Within DFT (r2SCAN), La3IrIn in Cmmm is found to have a nearest neighbours (La–Ir) of 2.75 Å and a nearest neighbours (La–In) of 3.41 Å.